Computed values

SnGeSe2 in No. 160 by r2SCAN+rVV10 => density ρ 5.79 g/cm³, ΔE vs. competing phases 64 meV/atom, energy of cohesion 3.53 eV/atom
SrRh2Si2 in No. 139, (103) face by r2SCAN => surface formation energy 1.2 J m-2